Q: What does PBEsol give for the (110) surface of ScHfRuCo [P4mm] (6.7 Å film)?
A: The electron work function is 4.30 eV.

Q: What does optPBE-vdW give for a neutral H interstitial in NbTi5O12 [C2/m] (36-atom cell, from the pure elements) (remark: doubtful: it includes the strain energy of another functional's geometry)?
A: The energy of formation is 0.83 eV.

Q: What does r2SCAN+rVV10 give for MgCu2SiS3Se [Cm]?
A: The calculated widest gap in the density of states around EF is 1.903 eV and the calculated E_LUMO − E_HOMO is 1.903 eV.

Q: What does PBEsol give for the (001) facet of TlTaSe₃ [Pnma] (7.4 Å thick film)?
A: The surface energy σ is 0.14 J/m².

Q: What does r2SCAN give for Ba₄Au₃ [R3̄m]?
A: The cell length a is 5.621 Å, the unit cell dimension c is 27.88 Å, the density is 7.446 g/cm³, the nearest-neighbor distance averaged over all atoms is 3.399 Å and the minimum interatomic distance is 3.385 Å.

Q: What does r2SCAN give for Cr replacing Sn (CrSn) in perovskite barium stannate (1 of 8 replaced)?
A: The total magnetic moment per cell is 2 Bohr magnetons and the maximum local spin moment is 1.952 Bohr magnetons.

Q: What does r2SCAN+SOC give for the (100) facet of BaNbRhAs₂ [I4̄m2] (6.1 Å thick film) (remark: doubtful: it includes the strain energy of another functional's geometry)?
A: The surface energy σ is 1.30 J/m².

Task: estimate the PBEsol result for the (110) surface of MnO2 [I4/m] (20.6 Å film) (remark: not the ground state).
Answer: surface energy σ 0.77 J/m²